Relaxed structures from a DFT study of Al(CH3)2Cl adsorbed on Al-terminated RuAl(100) precovered with 1.9 tmm per nm²

They can include metastable forms and reference structures, such as a clean host or a free molecule. Learned potentials proposed many of the starting structures, and made any amorphous part.

A slab (Al49C10ClH18Ru36), relaxed in rev-vdW-DF2 with the first 48 atoms held:
114
Lattice="10.7907 0 0 -4.1503 9.9606 0 0 0 27.5" pbc="T T F"
Al 0 0 6
Al 4.15 0.83 6
Al 8.3 1.66 6
Al 1.66 2.49 6
Al 5.81 3.32 6
Al -0.83 4.15 6
Al 3.32 4.98 6
Al 7.471 5.81 6
Al 0.83 6.64 6
Al 4.98 7.471 6
Al -1.66 8.3 6
Al 2.49 9.131 6
Ru 2.075 0.415 7.496
Ru 6.225 1.245 7.496
Ru -0.415 2.075 7.496
Ru 3.735 2.905 7.496
Ru 7.886 3.735 7.496
Ru 1.245 4.565 7.496
Ru 5.395 5.395 7.496
Ru -1.245 6.225 7.496
Ru 2.905 7.056 7.496
Ru 7.055 7.886 7.496
Ru 0.415 8.716 7.496
Ru 4.565 9.546 7.496
Al 0 0 8.993
Al 4.15 0.83 8.993
Al 8.3 1.66 8.993
Al 1.66 2.49 8.993
Al 5.81 3.32 8.993
Al -0.83 4.15 8.993
Al 3.32 4.98 8.993
Al 7.471 5.81 8.993
Al 0.83 6.64 8.993
Al 4.98 7.471 8.993
Al -1.66 8.3 8.993
Al 2.49 9.131 8.993
Ru 2.075 0.415 10.489
Ru 6.225 1.245 10.489
Ru -0.415 2.075 10.489
Ru 3.735 2.905 10.489
Ru 7.886 3.735 10.489
Ru 1.245 4.565 10.489
Ru 5.395 5.395 10.489
Ru -1.245 6.225 10.489
Ru 2.905 7.056 10.489
Ru 7.055 7.886 10.489
Ru 0.415 8.716 10.489
Ru 4.565 9.546 10.489
Al 7.446 5.824 11.949
Al 10.766 0.018 11.981
Al 4.178 0.837 11.969
Al 8.29 1.607 11.99
Al 1.663 2.508 11.964
Al 5.8 3.332 11.97
Al -0.812 4.142 11.96
Al 3.292 4.998 12.018
Al 0.875 6.655 11.993
Al 4.949 7.466 12.02
Al -1.651 8.273 11.956
Al 2.512 9.119 12.017
Ru 2.099 0.384 13.412
Ru 7.898 3.695 13.423
Ru -0.457 2.095 13.523
Ru 3.792 2.882 13.534
Ru 1.204 4.562 13.535
Ru 5.361 5.388 13.522
Ru -1.249 6.195 13.458
Ru 7.08 7.944 13.507
Ru 0.387 8.745 13.51
Ru 6.194 1.313 13.565
Ru 4.618 9.53 13.577
Ru 2.935 7.038 13.925
Al 7.468 5.799 14.648
Al 1.657 2.461 14.678
Al 0.709 6.634 14.781
Al 2.443 9.262 14.767
Al 8.306 1.598 14.949
Al 3.308 4.796 14.918
Al -1.659 8.235 14.917
Al 0.131 0.093 14.98
Al 4.052 0.83 15.005
Al 5.932 3.394 15.014
Al -0.944 4.144 15.004
Al 5.176 7.489 14.956
Al 3.154 7.085 16.523
H 6.188 7.461 16.937
C 0.872 0.35 17.011
C 3.382 0.73 17.046
C 6.624 3.6 17.043
C -1.655 4.063 17.036
C -1.711 8.4 17.039
C 8.261 1.753 17.079
C 8.003 3.154 17.14
C -1.919 9.813 17.121
C 5.117 7.531 17.2
H 0.768 1.415 17.267
H 6.463 4.65 17.323
Cl 3.126 4.853 17.298
H -1.884 5.1 17.325
H 7.445 1.096 17.404
H 9.248 1.422 17.417
H 3.183 1.767 17.351
H -2.546 7.772 17.373
H -0.742 8.037 17.395
H 4.26 0.326 17.569
H 5.926 2.949 17.592
H -0.771 3.701 17.584
H 4.977 8.53 17.64
H -3.989 9.709 17.596
H 1.972 9.106 17.737
C 2.119 8.028 17.925
H 5.008 6.779 18
H 1.122 7.585 18.067
H 2.655 7.938 18.885

A slab (Al49C10ClH18Ru36), relaxed in rev-vdW-DF2 with the first 48 atoms held:
114
Lattice="10.7907 0 0 -4.1503 9.9606 0 0 0 27.5" pbc="T T F"
Al 0 0 6
Al 4.15 0.83 6
Al 8.3 1.66 6
Al 1.66 2.49 6
Al 5.81 3.32 6
Al -0.83 4.15 6
Al 3.32 4.98 6
Al 7.471 5.81 6
Al 0.83 6.64 6
Al 4.98 7.471 6
Al -1.66 8.3 6
Al 2.49 9.131 6
Ru 2.075 0.415 7.496
Ru 6.225 1.245 7.496
Ru -0.415 2.075 7.496
Ru 3.735 2.905 7.496
Ru 7.886 3.735 7.496
Ru 1.245 4.565 7.496
Ru 5.395 5.395 7.496
Ru -1.245 6.225 7.496
Ru 2.905 7.056 7.496
Ru 7.055 7.886 7.496
Ru 0.415 8.716 7.496
Ru 4.565 9.546 7.496
Al 0 0 8.993
Al 4.15 0.83 8.993
Al 8.3 1.66 8.993
Al 1.66 2.49 8.993
Al 5.81 3.32 8.993
Al -0.83 4.15 8.993
Al 3.32 4.98 8.993
Al 7.471 5.81 8.993
Al 0.83 6.64 8.993
Al 4.98 7.471 8.993
Al -1.66 8.3 8.993
Al 2.49 9.131 8.993
Ru 2.075 0.415 10.489
Ru 6.225 1.245 10.489
Ru -0.415 2.075 10.489
Ru 3.735 2.905 10.489
Ru 7.886 3.735 10.489
Ru 1.245 4.565 10.489
Ru 5.395 5.395 10.489
Ru -1.245 6.225 10.489
Ru 2.905 7.056 10.489
Ru 7.055 7.886 10.489
Ru 0.415 8.716 10.489
Ru 4.565 9.546 10.489
Al -4.131 9.939 11.945
Al 4.179 0.819 11.974
Al 8.283 1.682 11.963
Al 1.629 2.495 11.953
Al 5.83 3.334 11.969
Al -0.837 4.196 11.997
Al 3.319 5.009 11.971
Al 7.497 5.786 12.027
Al 0.81 6.653 12.017
Al 4.989 7.463 11.976
Al -1.654 8.266 12.013
Al 2.454 9.097 11.988
Ru 3.697 2.915 13.411
Ru 4.527 9.547 13.424
Ru 2.12 0.461 13.487
Ru 6.26 1.212 13.518
Ru -0.441 2.049 13.452
Ru 1.285 4.554 13.514
Ru 7.06 7.849 13.518
Ru 7.899 3.704 13.56
Ru 5.35 5.438 13.55
Ru 2.966 7.043 13.571
Ru 0.387 8.759 13.554
Ru -1.278 6.245 13.938
Al 5.78 3.298 14.681
Al 6.642 9.948 14.653
Al -0.77 4.019 14.774
Al 0.946 6.659 14.783
Al 1.601 2.457 14.908
Al -1.7 8.493 14.919
Al 2.431 9.111 14.943
Al 4.184 0.977 14.97
Al 8.336 1.553 15.007
Al 3.352 4.879 15.02
Al 7.291 5.748 14.959
Al 4.988 7.62 15.004
Al -1.507 6.198 16.539
C 8.523 0.86 17.038
C 4.136 1.738 17.001
C 1.763 2.409 17.027
H 6.277 5.711 16.977
C 4.918 8.324 17.041
C 3.138 2.783 17.116
C 3.485 4.193 17.057
C 2.58 9.117 17.077
C 3.97 9.423 17.138
C 7.352 5.591 17.202
H 9.565 1.046 17.335
H 1.528 1.376 17.313
H 5.156 2.061 17.259
Cl -1.691 8.433 17.295
H 5.949 8.584 17.325
H 1.041 3.139 17.402
H 4.505 4.41 17.403
H 2.287 8.108 17.39
H 1.888 9.894 17.413
H 7.491 4.547 17.527
H 3.864 0.827 17.555
H 7.843 1.527 17.591
H 2.757 4.83 17.583
H 4.579 7.434 17.596
H 0.673 5.603 17.873
C -0.405 5.403 17.978
H -0.532 4.311 18.06
H 7.487 6.249 18.079
H -0.729 5.837 18.939

A slab (Al49C10ClH18Ru36), relaxed in rev-vdW-DF2 with the first 48 atoms held:
114
Lattice="10.7907 0 0 -4.1503 9.9606 0 0 0 27.5" pbc="T T F"
Al 0 0 6
Al 4.15 0.83 6
Al 8.3 1.66 6
Al 1.66 2.49 6
Al 5.81 3.32 6
Al -0.83 4.15 6
Al 3.32 4.98 6
Al 7.471 5.81 6
Al 0.83 6.64 6
Al 4.98 7.471 6
Al -1.66 8.3 6
Al 2.49 9.131 6
Ru 2.075 0.415 7.496
Ru 6.225 1.245 7.496
Ru -0.415 2.075 7.496
Ru 3.735 2.905 7.496
Ru 7.886 3.735 7.496
Ru 1.245 4.565 7.496
Ru 5.395 5.395 7.496
Ru -1.245 6.225 7.496
Ru 2.905 7.056 7.496
Ru 7.055 7.886 7.496
Ru 0.415 8.716 7.496
Ru 4.565 9.546 7.496
Al 0 0 8.993
Al 4.15 0.83 8.993
Al 8.3 1.66 8.993
Al 1.66 2.49 8.993
Al 5.81 3.32 8.993
Al -0.83 4.15 8.993
Al 3.32 4.98 8.993
Al 7.471 5.81 8.993
Al 0.83 6.64 8.993
Al 4.98 7.471 8.993
Al -1.66 8.3 8.993
Al 2.49 9.131 8.993
Ru 2.075 0.415 10.489
Ru 6.225 1.245 10.489
Ru -0.415 2.075 10.489
Ru 3.735 2.905 10.489
Ru 7.886 3.735 10.489
Ru 1.245 4.565 10.489
Ru 5.395 5.395 10.489
Ru -1.245 6.225 10.489
Ru 2.905 7.056 10.489
Ru 7.055 7.886 10.489
Ru 0.415 8.716 10.489
Ru 4.565 9.546 10.489
Al 5.832 3.306 11.944
Al 10.765 0.008 12.041
Al 4.136 0.853 11.955
Al 8.328 1.654 12.02
Al 1.614 2.471 11.988
Al -0.804 4.131 11.995
Al 3.309 4.991 11.957
Al 7.476 5.813 11.973
Al 0.829 6.627 11.961
Al 4.996 7.527 12.002
Al -1.691 8.297 11.972
Al 2.527 9.113 11.988
Ru 3.738 2.929 13.447
Ru 5.389 5.433 13.425
Ru 0.401 8.747 13.415
Ru 2.092 0.377 13.514
Ru 6.193 1.182 13.507
Ru 7.904 3.741 13.505
Ru 1.297 4.57 13.522
Ru -1.302 6.259 13.517
Ru 2.944 7.032 13.527
Ru 7.085 7.842 13.601
Ru 4.532 9.557 13.602
Ru -0.445 2.072 13.88
Al 5.805 3.324 14.649
Al 0.832 6.661 14.684
Al 1.774 2.488 14.759
Al -0.817 4.313 14.78
Al 4.135 0.892 14.919
Al 8.109 1.631 14.937
Al -4.086 9.844 14.915
Al 3.438 4.973 14.996
Al 7.351 5.747 15.02
Al 4.971 7.523 14.962
Al -1.55 8.3 15.001
Al 2.378 9.043 14.985
Al -0.693 2.168 16.491
H 7.145 1.436 16.886
C 4.163 0.723 17.044
C 4.151 5 17.025
C 6.654 5.53 17.044
C -0.83 8.355 17.03
C 1.657 8.831 17.022
C 5.259 5.938 17.137
C 4.965 7.326 17.089
C 0.281 9.28 17.122
C 8.142 1.799 17.195
H 4.404 3.963 17.291
H 6.83 4.486 17.336
H -0.576 7.32 17.305
H 1.79 7.771 17.289
Cl 0.313 0.298 17.356
H 3.17 1.041 17.385
H 4.966 1.386 17.39
H 3.961 7.626 17.4
H 5.751 8.005 17.43
H -0.619 4.647 17.492
H 3.265 5.332 17.59
H 7.323 6.204 17.603
H -1.722 8.698 17.571
H 2.352 9.456 17.601
H 7.949 2.761 17.696
C -0.145 3.667 17.691
H 0.945 3.833 17.679
H 8.459 1.063 17.954
H -0.437 3.388 18.719

A slab (Al49C10ClH18Ru36), relaxed in rev-vdW-DF2 with the first 48 atoms held:
114
Lattice="10.7907 0 0 -4.1503 9.9606 0 0 0 27.5" pbc="T T F"
Al 0 0 6
Al 4.15 0.83 6
Al 8.3 1.66 6
Al 1.66 2.49 6
Al 5.81 3.32 6
Al -0.83 4.15 6
Al 3.32 4.98 6
Al 7.471 5.81 6
Al 0.83 6.64 6
Al 4.98 7.471 6
Al -1.66 8.3 6
Al 2.49 9.131 6
Ru 2.075 0.415 7.496
Ru 6.225 1.245 7.496
Ru -0.415 2.075 7.496
Ru 3.735 2.905 7.496
Ru 7.886 3.735 7.496
Ru 1.245 4.565 7.496
Ru 5.395 5.395 7.496
Ru -1.245 6.225 7.496
Ru 2.905 7.056 7.496
Ru 7.055 7.886 7.496
Ru 0.415 8.716 7.496
Ru 4.565 9.546 7.496
Al 0 0 8.993
Al 4.15 0.83 8.993
Al 8.3 1.66 8.993
Al 1.66 2.49 8.993
Al 5.81 3.32 8.993
Al -0.83 4.15 8.993
Al 3.32 4.98 8.993
Al 7.471 5.81 8.993
Al 0.83 6.64 8.993
Al 4.98 7.471 8.993
Al -1.66 8.3 8.993
Al 2.49 9.131 8.993
Ru 2.075 0.415 10.489
Ru 6.225 1.245 10.489
Ru -0.415 2.075 10.489
Ru 3.735 2.905 10.489
Ru 7.886 3.735 10.489
Ru 1.245 4.565 10.489
Ru 5.395 5.395 10.489
Ru -1.245 6.225 10.489
Ru 2.905 7.056 10.489
Ru 7.055 7.886 10.489
Ru 0.415 8.716 10.489
Ru 4.565 9.546 10.489
Al -0.832 4.158 11.935
Al 7.481 5.811 11.935
Al -0.001 0.021 11.971
Al 8.268 1.625 11.982
Al 1.681 2.466 11.98
Al 5.787 3.276 11.983
Al 3.339 4.976 11.971
Al 0.848 6.69 11.997
Al 4.951 7.479 11.97
Al -1.623 8.339 12.001
Al 4.172 0.804 12.058
Al 2.454 9.142 12.051
Ru 7.876 3.716 13.446
Ru 1.272 4.583 13.42
Ru 7.057 7.919 13.418
Ru -0.387 2.084 13.465
Ru 3.694 2.896 13.548
Ru 5.392 5.432 13.455
Ru -1.225 6.255 13.481
Ru 4.579 9.504 13.523
Ru 2.033 0.421 13.589
Ru 2.926 7.015 13.572
Ru 0.382 8.67 13.662
Ru 6.205 1.215 13.906
Al 5.781 3.461 14.741
Al -0.835 4.167 14.672
Al 7.486 5.814 14.669
Al 8.426 1.669 14.754
Al 10.768 0.046 14.947
Al 3.371 4.982 14.945
Al 2.545 8.962 14.942
Al 3.98 0.796 14.977
Al 1.59 2.613 14.983
Al 0.831 6.533 15.01
Al 5.106 7.454 14.975
Al -1.771 8.252 15.013
Al 6.027 1.25 16.519
H 3.052 0.688 16.94
C 1.315 3.321 17.014
C 0.874 5.822 17.038
C 5.842 7.469 17.005
C -2.468 8.005 17.04
C 1.777 4.695 17.129
C 3.183 4.948 17.068
C 6.934 8.415 17.127
C 6.626 9.81 17.069
C 4.076 0.969 17.25
H 0.25 3.186 17.26
H -0.166 5.597 17.313
H 6.114 6.432 17.255
H -2.295 6.951 17.303
Cl 2.703 9.175 17.331
H 9.768 0.133 17.397
H 0.763 0.533 17.43
H 3.836 4.137 17.412
H 3.507 5.936 17.416
H 1.927 2.626 17.604
H 6.406 3.615 17.623
H 1.239 6.716 17.567
H 4.946 7.785 17.557
H -1.792 8.655 17.615
H 7.883 2.647 17.725
H 3.956 1.931 17.772
C 6.782 2.588 17.782
H 4.346 0.198 17.991
H 6.518 2.304 18.816

A slab (Al49C10ClH18Ru36), relaxed in rev-vdW-DF2 with the first 48 atoms held:
114
Lattice="10.7907 0 0 -4.1503 9.9606 0 0 0 27.5" pbc="T T F"
Al 0 0 6
Al 4.15 0.83 6
Al 8.3 1.66 6
Al 1.66 2.49 6
Al 5.81 3.32 6
Al -0.83 4.15 6
Al 3.32 4.98 6
Al 7.471 5.81 6
Al 0.83 6.64 6
Al 4.98 7.471 6
Al -1.66 8.3 6
Al 2.49 9.131 6
Ru 2.075 0.415 7.496
Ru 6.225 1.245 7.496
Ru -0.415 2.075 7.496
Ru 3.735 2.905 7.496
Ru 7.886 3.735 7.496
Ru 1.245 4.565 7.496
Ru 5.395 5.395 7.496
Ru -1.245 6.225 7.496
Ru 2.905 7.056 7.496
Ru 7.055 7.886 7.496
Ru 0.415 8.716 7.496
Ru 4.565 9.546 7.496
Al 0 0 8.993
Al 4.15 0.83 8.993
Al 8.3 1.66 8.993
Al 1.66 2.49 8.993
Al 5.81 3.32 8.993
Al -0.83 4.15 8.993
Al 3.32 4.98 8.993
Al 7.471 5.81 8.993
Al 0.83 6.64 8.993
Al 4.98 7.471 8.993
Al -1.66 8.3 8.993
Al 2.49 9.131 8.993
Ru 2.075 0.415 10.489
Ru 6.225 1.245 10.489
Ru -0.415 2.075 10.489
Ru 3.735 2.905 10.489
Ru 7.886 3.735 10.489
Ru 1.245 4.565 10.489
Ru 5.395 5.395 10.489
Ru -1.245 6.225 10.489
Ru 2.905 7.056 10.489
Ru 7.055 7.886 10.489
Ru 0.415 8.716 10.489
Ru 4.565 9.546 10.489
Al 0.003 0.008 11.948
Al 7.476 5.784 11.939
Al 4.199 0.829 12.05
Al 8.268 1.624 11.994
Al 1.693 2.483 11.981
Al 5.803 3.276 12.006
Al -0.84 4.172 11.96
Al 3.281 4.971 11.979
Al 0.849 6.669 11.989
Al 4.958 7.483 11.957
Al -1.62 8.328 11.977
Al 2.451 9.155 12.044
Ru -0.432 2.105 13.422
Ru 5.354 5.38 13.418
Ru 7.023 7.872 13.426
Ru 2.104 0.441 13.514
Ru 7.901 3.685 13.515
Ru 1.221 4.508 13.511
Ru -1.236 6.242 13.461
Ru 2.948 7.054 13.522
Ru 4.579 9.518 13.54
Ru 3.722 2.952 13.59
Ru 6.268 1.297 13.659
Ru 0.421 8.755 13.909
Al 0.014 0.007 14.691
Al 7.465 5.787 14.652
Al 0.872 6.535 14.744
Al -1.816 8.263 14.759
Al -0.864 4.213 14.918
Al 2.643 9.136 14.943
Al 4.143 1.023 14.977
Al 8.419 1.648 15.018
Al 1.531 2.454 14.987
Al 5.833 3.455 15.014
Al 3.25 4.982 14.96
Al 5.045 7.369 14.969
Al 0.299 8.938 16.523
H 3.905 1.981 16.928
C 0.797 2.21 17.012
C -0.803 4.084 17.042
C 5.787 4.216 17.041
C 5.33 6.711 16.997
C 9.081 1.782 17.059
C -0.576 2.677 17.126
C 3.469 5.085 17.08
C 4.875 5.341 17.128
C 3.992 0.92 17.222
H 6.392 6.859 17.244
H 0.921 1.147 17.267
H 6.825 4.465 17.303
H 0.041 4.717 17.341
Cl 2.491 8.924 17.333
H 9.288 0.751 17.376
H -1.768 4.451 17.41
H 2.821 5.907 17.409
H 3.15 4.107 17.457
H 4.698 7.425 17.546
H 8.184 2.175 17.561
H 1.489 2.824 17.608
H 5.45 3.345 17.622
H -1.816 7.839 17.648
H 3.038 0.692 17.721
H -0.406 6.791 17.847
C -0.725 7.843 17.825
H 4.795 0.923 17.978
H -0.569 8.263 18.834

A slab (Al49C10ClH18Ru36), relaxed in rev-vdW-DF2 with the first 48 atoms held:
114
Lattice="10.7907 0 0 -4.1503 9.9606 0 0 0 27.5" pbc="T T F"
Al 0 0 6
Al 4.15 0.83 6
Al 8.3 1.66 6
Al 1.66 2.49 6
Al 5.81 3.32 6
Al -0.83 4.15 6
Al 3.32 4.98 6
Al 7.471 5.81 6
Al 0.83 6.64 6
Al 4.98 7.471 6
Al -1.66 8.3 6
Al 2.49 9.131 6
Ru 2.075 0.415 7.496
Ru 6.225 1.245 7.496
Ru -0.415 2.075 7.496
Ru 3.735 2.905 7.496
Ru 7.886 3.735 7.496
Ru 1.245 4.565 7.496
Ru 5.395 5.395 7.496
Ru -1.245 6.225 7.496
Ru 2.905 7.056 7.496
Ru 7.055 7.886 7.496
Ru 0.415 8.716 7.496
Ru 4.565 9.546 7.496
Al 0 0 8.993
Al 4.15 0.83 8.993
Al 8.3 1.66 8.993
Al 1.66 2.49 8.993
Al 5.81 3.32 8.993
Al -0.83 4.15 8.993
Al 3.32 4.98 8.993
Al 7.471 5.81 8.993
Al 0.83 6.64 8.993
Al 4.98 7.471 8.993
Al -1.66 8.3 8.993
Al 2.49 9.131 8.993
Ru 2.075 0.415 10.489
Ru 6.225 1.245 10.489
Ru -0.415 2.075 10.489
Ru 3.735 2.905 10.489
Ru 7.886 3.735 10.489
Ru 1.245 4.565 10.489
Ru 5.395 5.395 10.489
Ru -1.245 6.225 10.489
Ru 2.905 7.056 10.489
Ru 7.055 7.886 10.489
Ru 0.415 8.716 10.489
Ru 4.565 9.546 10.489
Al 0.025 0.011 11.992
Al 4.122 0.79 12.009
Al 8.307 1.663 11.958
Al 1.673 2.463 11.988
Al 5.797 3.302 11.959
Al -0.849 4.146 11.971
Al 3.323 4.989 11.958
Al 7.488 5.838 11.967
Al 0.834 6.669 11.993
Al 4.985 7.447 11.975
Al -1.643 8.332 12.016
Al 2.46 9.131 11.988
Ru 1.222 4.56 13.437
Ru 4.571 9.511 13.437
Ru 6.213 1.223 13.519
Ru -0.375 2.078 13.535
Ru 3.717 2.886 13.525
Ru 7.87 3.743 13.48
Ru 5.408 5.384 13.482
Ru -1.201 6.233 13.54
Ru 2.902 7.098 13.541
Ru 7.035 7.93 13.546
Ru 2.013 0.452 13.657
Ru 0.47 8.675 13.655
Al 8.315 1.651 14.684
Al 3.313 4.993 14.691
Al 7.481 5.831 14.734
Al 4.141 0.817 14.826
Al 5.807 3.315 14.778
Al -1.666 8.298 14.818
Al -0.871 4.13 14.862
Al 4.982 7.401 14.932
Al 10.649 0.015 15.05
Al 1.641 2.62 15.046
Al 0.901 6.521 15.035
Al 2.615 9.168 15.046
C -0.804 4.187 17.038
C 1.5 3.321 17.091
H -1.517 5.016 17.113
C 1.028 5.83 17.083
C 4.977 7.502 17.054
C 3.31 9.328 17.071
C 5.807 9.829 17.075
H -1.179 3.167 17.171
C 0.598 4.45 17.157
C 4.695 8.898 17.156
H 7.293 0.407 17.389
H 9.709 0.88 17.426
H 2.526 3.543 17.419
H 2.063 5.994 17.414
H 4.186 6.819 17.387
H 5.977 7.185 17.374
H 1.105 2.435 17.612
H 0.343 6.521 17.595
H 2.625 8.65 17.605
H 6.7 9.462 17.605
H 7.099 2.897 17.876
H 6.754 4.644 17.952
C 7.131 3.783 18.533
Al 8.945 4.107 19.249
H 6.409 3.604 19.347
H -1.663 6.679 19.402
Cl -0.876 2.343 20.015
C -1.314 5.828 20.013
H -0.223 5.917 20.125
H -1.754 5.956 21.015

A slab (Al48C8H12Ru36), relaxed in rev-vdW-DF2 with the first 48 atoms held:
104
Lattice="10.7907 0 0 -4.1503 9.9606 0 0 0 27.5" pbc="T T F"
Al 0 0 6
Al 4.15 0.83 6
Al 8.3 1.66 6
Al 1.66 2.49 6
Al 5.81 3.32 6
Al -0.83 4.15 6
Al 3.32 4.98 6
Al 7.471 5.81 6
Al 0.83 6.64 6
Al 4.98 7.471 6
Al -1.66 8.3 6
Al 2.49 9.131 6
Ru 2.075 0.415 7.496
Ru 6.225 1.245 7.496
Ru -0.415 2.075 7.496
Ru 3.735 2.905 7.496
Ru 7.886 3.735 7.496
Ru 1.245 4.565 7.496
Ru 5.395 5.395 7.496
Ru -1.245 6.225 7.496
Ru 2.905 7.056 7.496
Ru 7.055 7.886 7.496
Ru 0.415 8.716 7.496
Ru 4.565 9.546 7.496
Al 0 0 8.993
Al 4.15 0.83 8.993
Al 8.3 1.66 8.993
Al 1.66 2.49 8.993
Al 5.81 3.32 8.993
Al -0.83 4.15 8.993
Al 3.32 4.98 8.993
Al 7.471 5.81 8.993
Al 0.83 6.64 8.993
Al 4.98 7.471 8.993
Al -1.66 8.3 8.993
Al 2.49 9.131 8.993
Ru 2.075 0.415 10.489
Ru 6.225 1.245 10.489
Ru -0.415 2.075 10.489
Ru 3.735 2.905 10.489
Ru 7.886 3.735 10.489
Ru 1.245 4.565 10.489
Ru 5.395 5.395 10.489
Ru -1.245 6.225 10.489
Ru 2.905 7.056 10.489
Ru 7.055 7.886 10.489
Ru 0.415 8.716 10.489
Ru 4.565 9.546 10.489
Al 4.175 0.822 11.987
Al 8.283 1.67 11.975
Al 1.634 2.489 11.975
Al 5.824 3.331 11.981
Al -0.825 4.159 11.97
Al 3.327 5.006 11.99
Al 7.462 5.781 11.979
Al 0.848 6.66 11.994
Al 4.972 7.456 11.984
Al -1.654 8.308 11.972
Al 2.458 9.1 12.002
Al -4.133 9.959 11.956
Ru 3.706 2.909 13.442
Ru 4.533 9.537 13.442
Ru 2.118 0.45 13.526
Ru -0.446 2.072 13.491
Ru 1.283 4.559 13.537
Ru -1.247 6.231 13.508
Ru 7.045 7.865 13.499
Ru 6.25 1.215 13.556
Ru 7.906 3.691 13.56
Ru 5.368 5.44 13.579
Ru 2.951 7.034 13.607
Ru 0.397 8.761 13.576
Al 0.004 -0.001 14.678
Al 5.795 3.314 14.715
Al -0.805 4.147 14.773
Al 7.465 5.791 14.79
Al 0.84 6.644 14.772
Al -1.684 8.321 14.788
Al 1.583 2.472 14.926
Al 4.163 0.972 15.015
Al 8.34 1.541 15.022
Al 3.352 4.88 15.035
Al 4.989 7.598 15.033
Al 2.444 9.102 14.964
C 8.523 0.862 17.06
C 4.041 1.702 17.055
C 1.696 2.479 17.055
C 3.484 4.188 17.075
C 4.942 8.333 17.059
C 2.599 9.104 17.094
C 3.085 2.794 17.152
C 3.985 9.423 17.161
H 5.973 8.606 17.326
H 9.562 1.064 17.359
H 1.407 1.467 17.364
H 5.062 1.982 17.352
H 0.995 3.252 17.389
H 4.518 4.382 17.393
H 2.315 8.09 17.398
H 1.898 9.874 17.431
H 3.711 0.805 17.602
H 7.832 1.528 17.599
H 2.783 4.859 17.595
H 4.623 7.439 17.618
